According to PET-OMat corrected by r²SCAN, tetragonal LaSm2Nb3O12 [I41/amd] (temperature: 1200) has a max(αa, αb, αc) − min(αa, αb, αc) for 300–1200 K (MD, DFT-corrected potential) of 13.4 ppm/K and an abs(mean αL) over 300–1200 K of 4.9 ppm/K.